DFT results

- CsCeSiSe4 [P212121]: r2SCAN+rVV10 nearest neighbours (Si–Se) 2.25 Å, nearest neighbours (Ce–Se) 3.01 Å, nearest neighbours (Cs–Se) 3.53 Å
- Ra3Si6O9N4 [P3]: r²SCAN nearest neighbours (Si–O) 1.60 Å, nearest neighbours (Si–N) 1.74 Å, nearest neighbours (Ra–O) 2.76 Å
- tin(II) carbonate [Pnma]: r2SCAN+rVV10 nearest neighbours (C–O) 1.28 Å, nearest neighbours (Sn–O) 2.22 Å
- CuScF5 [C2/c]: r2SCAN+U nearest neighbours (Cu–F) 1.88 Å, nearest neighbours (Sc–F) 1.99 Å